DFT-PBEsol predicts that BC2N (P2221) has an atomic volume of 5.8 Å³ per atom.